Crystal; Symmetry; Method; Result
Li19Nb3Ru2Te6; P4mm; PBEsol; volume 20.2 Å³/atom
BeIBr; P3m1; rev-vdW-DF2; density 4.37 g/cm³
Tl2HgSnTe4; I-42m; r²SCAN with spin-orbit coupling; inversion energy by r2SCAN (negative if inverted) 0.98 eV
Li2MgSn3; P-3m1; r²SCAN, from the optical spectrum; plasma energy of the free electrons 9.36 eV
rock-salt zirconium nitride; Fm-3m; PBEsol; magnetic moment 0.00 μB/atom
ordered LiMg0.5Cd0.5Sb; I-42d; rev-vdW-DF2; "density 4.44 g/cm³; energy above competing phases 0 meV/atom"
InTeI; Pmn2_1; r²SCAN+rVV10; "density-of-states mass of the electrons 0.26 mₑ; electron mass in the lightest direction 0.22 mₑ; electron mass in the heaviest direction 0.33 mₑ; electrons' distance to the next band at their edge 0.54 eV; density-of-states mass of the holes 2.02 mₑ; hole mass in the lightest direction 0.59 mₑ"
TlBa2TeO6; C2/m; r2SCAN; magnetic moment 0.00 μB/atom
LiC2O2; I-4; DD-r²SCANH; computed band gap 5.21 eV
Pt3Ge; I4/mcm; r2SCAN; formation energy -0.31 eV/atom
BaMgGe4; P6/mmm; r2SCAN; volume 23.4 Å³/atom
SrZnN; P4/nmm; r²SCAN, for the best-conducting or the mean polarisation; energy of the lowest plasmon for the best-conducting or the mean polarisation 1.45 eV